Simulation summary

r2SCAN meta-GGA run on La8Ir4In (C2/m, monoclinic) finished: La 5d electron count per atom (filled states) = 2.1, barycentre of the filled part of the La 5d band referenced to the Fermi energy = -2.14 eV, La 4f electron count per atom (filled states) = 0.2, barycentre of the filled part of the La 4f band referenced to the Fermi energy = -2.10 eV, Ir 5d electron count per atom (filled states) = 8.0, barycentre of the filled part of the Ir 5d band referenced to the Fermi energy = -2.77 eV
r2SCAN+rVV10 run on Cs4Ge2S7 (C2/c, monoclinic) finished: Cs 5p electron count per atom (filled states) = 6.0, occupied Cs 5p band center relative to the valence band maximum = -7.33 eV, Ge 4s electron count per atom (filled states) = 1.2, occupied Ge 4s band center relative to the valence band maximum = -9.44 eV, Ge 4p electron count per atom (filled states) = 2.2, S 3p electron count per atom (filled states) = 4.7
r2SCAN meta-GGA run on ZrCo4Pt (F-43m, cubic) finished: Zr 4d electron count per atom (filled states) = 3.3, barycentre of the filled part of the Zr 4d band referenced to the Fermi energy = -2.92 eV, Co 3d electron count per atom (filled states) = 7.7, barycentre of the filled part of the Co 3d band referenced to the Fermi energy = -2.96 eV, Pt 5d electron count per atom (filled states) = 9.0, barycentre of the filled part of the Pt 5d band referenced to the Fermi energy = -3.79 eV
r2SCAN+rVV10 run on C12H14N2O (P2_1, monoclinic) finished: C 2p electron count per atom (filled states) = 2.9, occupied C 2p band center relative to the valence band maximum = -4.58 eV, H 1s electron count per atom (filled states) = 0.7, occupied H 1s band center relative to the valence band maximum = -5.62 eV, O 2p electron count per atom (filled states) = 4.8, occupied O 2p band center relative to the valence band maximum = -3.26 eV
r2SCAN meta-GGA run on Ag6In (R-3, rhombohedral) finished: Ag 4d electron count per atom (filled states) = 9.9, barycentre of the filled part of the Ag 4d band referenced to the Fermi energy = -4.82 eV, In 5s electron count per atom (filled states) = 1.3, barycentre of the filled part of the In 5s band referenced to the Fermi energy = -5.98 eV, In 5p electron count per atom (filled states) = 2.6, barycentre of the filled part of the In 5p band referenced to the Fermi energy = -3.50 eV
r2SCAN+rVV10 run on BaRhAgSb2 (P4/nmm, tetragonal) finished: Ba 5p electron count per atom (filled states) = 6.0, barycentre of the filled part of the Ba 5p band referenced to the Fermi energy = -13.35 eV, Rh 4d electron count per atom (filled states) = 8.5, barycentre of the filled part of the Rh 4d band referenced to the Fermi energy = -2.49 eV, Ag 4d electron count per atom (filled states) = 9.8, barycentre of the filled part of the Ag 4d band referenced to the Fermi energy = -4.78 eV
r2SCAN meta-GGA run on Hf4IrAg (P4/mmm, tetragonal) finished: Hf 5d electron count per atom (filled states) = 3.0, barycentre of the filled part of the Hf 5d band referenced to the Fermi energy = -1.92 eV, Ir 5d electron count per atom (filled states) = 8.0, barycentre of the filled part of the Ir 5d band referenced to the Fermi energy = -3.50 eV, Ag 4d electron count per atom (filled states) = 9.7, barycentre of the filled part of the Ag 4d band referenced to the Fermi energy = -5.40 eV
r2SCAN+U run on NaPuSn2Cl8 (P-1, triclinic) finished: Pu 6d electron count per atom (filled states) = 1.7, Pu 5f electron count per atom (filled states) = 5.2, occupied Pu 5f band center relative to the valence band maximum = -0.56 eV, Sn 5s electron count per atom (filled states) = 1.9, occupied Sn 5s band center relative to the valence band maximum = -4.58 eV, Sn 5p electron count per atom (filled states) = 1.3
r2SCAN+rVV10 run on As16Te3 (R-3m, rhombohedral) finished: Te 5p electron count per atom (filled states) = 4.0, barycentre of the filled part of the Te 5p band referenced to the Fermi energy = -3.52 eV
r2SCAN meta-GGA run on NH4GaBP2O8(OH) (P21/c) finished: O 2p electron count per atom (filled states) = 5.0, occupied O 2p band center relative to the valence band maximum = -2.94 eV
r2SCAN meta-GGA run on Ca2Pt3GaGe4 (P-4m2) finished: Pt 5d electron count per atom (filled states) = 9.1, barycentre of the filled part of the Pt 5d band referenced to the Fermi energy = -3.90 eV, Ga 4s electron count per atom (filled states) = 1.1, barycentre of the filled part of the Ga 4s band referenced to the Fermi energy = -7.04 eV, Ga 4p electron count per atom (filled states) = 2.3, barycentre of the filled part of the Ga 4p band referenced to the Fermi energy = -4.49 eV
r2SCAN meta-GGA run on Ag6Zn6In (P6/mmm) finished: Ag 4d electron count per atom (filled states) = 9.9, barycentre of the filled part of the Ag 4d band referenced to the Fermi energy = -5.16 eV, Zn 3d electron count per atom (filled states) = 10, barycentre of the filled part of the Zn 3d band referenced to the Fermi energy = -7.84 eV, In 5s electron count per atom (filled states) = 1.6, barycentre of the filled part of the In 5s band referenced to the Fermi energy = -5.26 eV